Calculated properties

Within PBEsol, WHf₄C₅ (R3̄m) is found to have a ρ_calc of 13.55 g/cm^3, an average distance from each atom to its closest neighbor of 2.260 angstrom, a lattice parameter along the a axis of 3.213 angstrom, a c-axis length of 39.40 angstrom and an average distance from the Hf site to its 6 nearest neighbors of 2.290 angstrom. L12 Fe₃Pt (Pm3̄m) (under uniaxial strain of -2% in the [001] direction) was studied in PBEsol, where its ρ_calc equals 12.21 g/cm^3, its average distance from each atom to its closest neighbor equals 2.580 angstrom, its minimum first-shell coordination distance d_min of Pt equals 2.580 angstrom, its distance from Pt to its farthest first-shell neighbor equals 2.619 angstrom and its average lateral strain equals 1.018 %.